At the GGA-PBEsol level, Ba3SrNb2O9 in P-3m1 (+2.4% uniaxial deformation along [11-20], cell otherwise fixed) shows a calculated direct band gap of 3.010 eV. At the HSE level, RbYbSe2 in R-3m (-0.5% (0001) biaxial strain) shows a mass per unit volume of 5.883 g/cm³. According to mTASK, RbCrTeO6 in P312 (at 5 GPa) has an electron effective mass m* of 3.66 mₑ. At the GGA-PBEsol level, inverse Heusler Fe2CoGe shows a cell volume per atom of 11.2 Å3/atom. At the vdW-DF-C09 level, Mg5PdIn in P4/mmm shows a cell volume per atom of 21.2 Å3/atom. At the r²SCAN level, LaHfNbO6 in P312 shows an elastic modulus C33 of 152.0 GPa, an elastic modulus C44 of 55.21 GPa, a ν (Hill average) of 0.324, a vL (polycrystal) of 5.791 km s⁻¹, an aggregate shear-wave velocity VS of 2.958 km s⁻¹ and a Debye temperature ΘD from the average sound velocity of 407.0 K. At the r²SCAN level, TiMo4Al in C2/m (under uniaxial strain of +0.75% in the [001] direction) shows a cell volume per atom of 15.7 Å3/atom. At the LAK level, C2H10N2O5 in P21212 (remark: doubtful: it includes the strain energy of another functional's geometry) shows a formation energy per atom of -0.89 eV/atom. At the GGA-PBEsol level, Cs2Zn2BiP in P-6m2 shows an elastic modulus C44 of 12.40 GPa, a ν (Hill average) of 0.264, a vL (polycrystal) of 3.016 km s⁻¹, an aggregate shear-wave velocity VS of 1.709 km s⁻¹ and a Debye temperature ΘD from the average sound velocity of 176.5 K. In the lab, Ar (Fm-3m) shows a Poisson's ratio of 0.25 (solid, 0 K, sonic). At the rVV10 level, fcc Ar in Fm-3m shows a ν (Hill average) of 0.284. At the HSE level, RuIn3 in P42/mnm (-0.75% biaxial strain in the (110) plane) shows a cell volume per atom of 22.1 Å3/atom. According to rev-vdW-DF2, HfMo2S8 in C2/m has a calculated VBM–CBM gap of 0.00 eV. At the GGA-PBEsol level, NbMo2C2 in R-3m shows a bulk modulus K of 297 GPa. At the GGA-PBEsol level, spinel-type dilithium molybdate shows a bulk modulus K of 71 GPa. According to SevenNet-l3i5 (machine-learned potential), Mg2CdSnSe4 in Fmmm has a G_VRH of 26.49 GPa, an isotropic Young's modulus in the Voigt–Reuss–Hill (VRH) scheme of 68.43 GPa, a highest Γ-point phonon frequency of the simulation cell of 232.2 cm⁻¹, an energy relative to the ordered Pmm2 structure of 1.119 meV atom⁻¹, a ν (Hill average) of 0.291 and a vL (polycrystal) of 4.133 km s⁻¹. At the GGA-PBEsol level, VSi in P213 shows a DOS within ~0.2 eV of EF of 0.496 states/eV per atom. According to MACE-MPA-0+D3(BJ) (machine-learned potential), Sr2Ca2MgCdP4 in Cm (under uniaxial strain of +1% in the [100] direction) has a cell volume per atom of 23.8 Å3/atom. At the GGA-PBEsol level, NiFe3O6 in Cmmm (under uniaxial strain of -4.5% in the [001] direction) (remark: doubtful) shows a ΔE vs. the undeformed cell of 16.58 meV atom⁻¹ and a uniaxial stress (+ tensile, − compressive) of -12.80 GPa. At the r²SCAN level, Li6LaSc in P4/mmm shows a DOS within ~0.2 eV of EF of 0.938 states/eV per atom. At the GGA-PBEsol level, LuFeSi in P4/nmm shows a formation energy per atom of -0.71 eV/atom. According to PET-MAD-S 1.6 (machine-learned potential), Pb4HgTe5 in I4/mmm (-2% (001) biaxial strain) has a ΔE vs. the undeformed cell of 9.478 meV atom⁻¹ and an average of the two in-plane principal stresses (tension taken as positive) of -2.360 GPa. According to EAM (force field), Ni3CoPt4 in C2/m has a bulk modulus K of 219 GPa. At the LDA level, MnPd2Li in Fm-3m (using the MnPd2Ga cell parameters) shows a total magnetic moment per atom of 1.10 μB per atom. According to OFR2, TiTa3SSe7 in Pm has a DOS within ~0.4 eV of EF of 0.622 states/eV per atom.